Calculated properties

Y₂Sb [#139], (100) surface, 8.7 Å film by HSE06 -> E_vac − E_F 3.20 eV
CrMoCN [#164], (11-20) surface, 4.1 Å film by PBEsol -> E_vac − E_F 4.32 eV